{"compound": "monoclinic ZrO2", "space_group": "P21/c", "system": "Si on Zr's site next to Y on Zr's site, charge 0, spin 1/2, about C1 symmetry, nucleus: Zr with 7 O at 2.03 to 2.28 Å, 4.24 Å from the atom with the most spin", "method": "DD-PBE0 on HSE06 geometries", "remark": "a lower, rearranged state exists; the isotropic part lacks core polarization", "axial hyperfine parameter b of ⁹¹Zr (defined by A∥ = a + 2b) [MHz]": -6.02}
{"compound": "zircon-type ZrSiO4", "system": "vacancy-vacancy pair (V_Si–V_O), charge -1, spin 1/2, about C1 symmetry, nucleus: Zr with 8 O at 2.00 to 2.40 Å, 2.15 Å from the atom with the most spin", "method": "hybrid DFT (HSE06)", "remark": "this charge is never the stable one; the isotropic part lacks core polarization", "axial hyperfine parameter b of ⁹¹Zr (defined by A∥ = a + 2b) [MHz]": -1.99}
{"compound": "HfZrO4", "space_group": "Pc", "system": "N on O's site next to N on O's site, polar orthorhombic phase, Hf and Zr in alternate (001) planes, charge +1, spin 1/2, on the O site with 1 Hf and 2 Zr at a mean 2.11 Å and the O site with 1 Hf and 2 Zr at a mean 2.11 Å, about C1 symmetry, nucleus: Zr with 6 O at 2.11 to 2.34 Å and 1 N at 2.19 Å, 3.03 Å from the atom with the most spin", "method": "DD-PBE0 on HSE06 geometries", "remark": "the isotropic part lacks core polarization", "axial hyperfine parameter b of ⁹¹Zr (defined by A∥ = a + 2b) [MHz]": -8.01}
{"compound": "sapphire (aluminum(III) oxide)", "system": "Zr-La pair (Zr_Al–La_Al), charge +2, spin 1/2, about C1 symmetry, nucleus: Zr with 6 O at 2.00 to 2.10 Å, part of the defect, 5.41 Å from the atom with the most spin", "method": "PBEsol on HSE06 geometries", "remark": "the isotropic part lacks core polarization", "axial hyperfine parameter b of ⁹¹Zr (defined by A∥ = a + 2b) [MHz]": -0.06}
{"compound": "wurtzite aluminium nitride", "system": "Zr-Y pair (Zr_Al–Y_Al), charge 0, spin 1/2, about Cs symmetry, nucleus: Zr with 5 N at 2.05 to 2.72 Å, part of the defect and with the most spin", "method": "PBEsol on HSE06 geometries", "remark": "hardly checked against measurements for such a metal; the orbital term is left out, and may be large; the isotropic part lacks core polarization", "axial hyperfine parameter b of ⁹¹Zr (defined by A∥ = a + 2b) [MHz]": 14.4}
{"compound": "bixbyite diindium trioxide", "system": "Zr-Mg pair (Zr_In–Mg_In), charge +1, spin 1/2, on the In site with 6 O at a mean 2.18 Å and the In site with 6 O at a mean 2.19 Å, about C1 symmetry, nucleus: Zr with 6 O at 2.05 to 2.20 Å, part of the defect, 4.98 Å from the atom with the most spin", "method": "DD-PBE0 on HSE06 geometries", "remark": "the isotropic part lacks core polarization", "axial hyperfine parameter b of ⁹¹Zr (defined by A∥ = a + 2b) [MHz]": -0.10}
{"compound": "β-gallium sesquioxide", "system": "Zr-Li pair (Zr_Ga–Li_Ga), charge 0, spin 1/2, on the Ga site with 4 O at a mean 1.84 Å and the Ga site with 6 O at a mean 2.00 Å, about C1 symmetry, nucleus: Zr with 6 O at 1.92 to 2.29 Å, part of the defect, 4.48 Å from the atom with the most spin", "method": "PBEsol on HSE06 geometries", "remark": "the isotropic part lacks core polarization", "axial hyperfine parameter b of ⁹¹Zr (defined by A∥ = a + 2b) [MHz]": -0.29}
{"compound": "cubic yttrium sesquioxide", "system": "Zr-Hf pair (Zr_Y–Hf_Y), charge +1, spin 1/2, on the Y site with 6 O at a mean 2.28 Å and the Y site with 6 O at a mean 2.28 Å, about C1 symmetry, nucleus: Zr with 6 O at 2.11 to 2.26 Å, part of the defect and with the most spin", "method": "hybrid DFT (HSE06)", "remark": "hardly checked against measurements for such a metal; the orbital term is left out, and may be large; the isotropic part lacks core polarization", "axial hyperfine parameter b of ⁹¹Zr (defined by A∥ = a + 2b) [MHz]": -11.2}
{"compound": "alpha-quartz silicon(IV) oxide", "space_group": "P3_221, no. 154", "system": "Zr-As pair (Zr_Si–As_Si), charge 0, spin 1/2, about C1 symmetry, nucleus: Zr with 5 O at 1.92 to 2.84 Å, part of the defect, 3.25 Å from the atom with the most spin", "method": "PBEsol on HSE06 geometries", "remark": "this charge is never the stable one; the isotropic part lacks core polarization", "axial hyperfine parameter b of ⁹¹Zr (defined by A∥ = a + 2b) [MHz]": -0.28}